transition-state theory on ωB97M-V//r2SCAN+rVV10 run on methylated amorphous SiO₂ with 2.8 Si-CH₃/nm² and 1.4 OH/nm² (model of SiOCH), tricarbonyl(trimethylenemethane)ruthenium adsorbed on a full inhibitor layer of tris(dimethylamino)(methyl)silane (bound by SiMe(NMe2)3 + H* → SiC5H15N2* + C2H7N; 0.7 per nm²), 1.45 nm² surface unit cell (remark: not checked against measurements; one patch of a glass that a learned potential made; the slab may have a lower form; with estimated vibrations) finished: log10 of the molecular desorption rate constant in s⁻¹ at 150 °C = 11.8, log10 of the molecular desorption rate constant in s⁻¹ at 250 °C = 13.0
r2SCAN ΔSCF run on m-HfO₂, Sn_Hf–Fᵢ center, charge -3, atom: Sn with 7 O at 2.23 to 2.63 Å and 1 F at 2.52 Å, part of the defect (remark: such values missed their lab check, which had only other elements) finished: Sn 3d core-level binding energy shift relative to substitutional Sn on the Hf site in charge state 0 = -2.29 eV, initial-state contribution to the Sn 3d core-level shift relative to substitutional Sn on the Hf site in charge state 0 = -2.16 eV, Sn 3d XPS shift due to final-state effects (referenced to tin substituting for hafnium in the 0 charge state) = -0.13 eV
binary-encounter-Bethe (BEB) theory on Hartree-Fock orbitals with an ωB97M-V threshold run on gaseous ZnEt(iBu), name: ethyl(isobutyl)zinc (remark: not checked against measurements) finished: total electron-impact ionization cross section at the peak = 19.2 Å², electron energy at the ionization cross section maximum = 76 eV
harmonic transition-state theory on rev-vdW-DF2 run on H atom transfer from adsorbed CH₂CHCHC to the Si-terminated (112) surface of tetragonal WSi₂, leaving CHCHCHC* (remark: this method missed its lab check on barriers; the surface itself rearranges) finished: log10(k_f/s⁻¹) at 200 °C = -0.7, log10(k_f/s⁻¹) at 300 °C = 1.7, log10(k_f/s⁻¹) at 400 °C = 3.4
rev-vdW-DF2 run on CH₂CCH adsorbed on Al₃Sc(111) exposing both Al and Sc atoms (remark: this method missed its lab check) finished: energy of formation from CH₄(g) and H₂(g) = 3.31 eV
HSE06 run on YAG (Al₅Y₃O₁₂), P_Y (remark: a further charge may be stable) finished: most positive thermodynamically stable charge state = 2 e, minimum stable charge q_min = 0.00 e
RPBE-D3//r2SCAN+rVV10 run on atomic F adsorbed on bare Si0.5Ge0.5(100), with buckled dimers (p(2×2)), surface coverage 0.82 /nm² (remark: the same calculation in r2SCAN+rVV10 missed its lab check; one random arrangement of the alloy) finished: ΔE_ads (negative means binding) = -5.05 eV, binding energy relative to ½ F₂ (negative = more stable than ½ F₂) = -4.07 eV
LDA on r2SCAN+rVV10 geometries run on 8-cation-layer unsupported (001) slab of anatase TiO₂ (space group I41/amd), clean surface (remark: not checked against measurements) finished: specific surface energy (mean of both faces) = 1.3 J/m2, abs. face-to-face vacuum-level offset = 0.00 eV
r2SCAN run on SiGe (F-43m) with a substitutional antimony concentration of 1.5×10²¹ cm⁻³ (6.25% of the germanium sublattice), ordered alloy supercell, periodic charge-neutral doping, pristine r2SCAN lattice constants, SOC not included (remark: not checked against measurements) finished: Ω_cell × rms electron–dopant matrix element M_kk′ for k and k′ 1.13 Å⁻¹ apart at 0.07 eV from the band edge = 54 eV Å³
LDA run on rutile-type TiO₂ with 1 substitutional Mg on the Ti sublattice and 1 vacancy on the O sublattice per 8-formula-unit cell, most stable ordering identified (Cm), optimized at zero stress, undistorted rutile axes labeled so that a ≤ b (remark: the same calculation in r2SCAN+rVV10 missed its lab check; the cell is polar, so this may be a frozen ferroelectric's response; undoped rutile TiO2 comes out much too soft) finished: soft-mode frequency ω_s in the a direction = 91 cm^-1, soft TO mode frequency for E ∥ b = 91 cm^-1, c-axis soft-mode frequency = 120 cm^-1, relative weight of the soft mode in the phonon part of the permittivity (E ∥ a) = 0.12, soft-mode share of the b-axis lattice permittivity = 0.12, relative contribution of the soft mode to the lattice dielectric constant along c = 0.12
optB88-vdW//rev-vdW-DF2 run on the reaction MoO2(NH)Br* → MoO2Br* + NH* on Mo/N-terminated β-Mo2N(001) (remark: this method puts whole depositions too far uphill; the program warned about an electronic state) finished: reaction energy E_rxn, non-interacting separate adsorbates = 0.10 eV
ωB97M-V//ωB97X-D3(BJ) run on unimolecular decomposition MnI(CO)⁻ → I⁻ + Mn(CO) in vacuum (remark: not checked against measurements; spin-contaminated; a ligand is only loosely held, with no true bond) finished: 0 K dissociation energy = 0.92 eV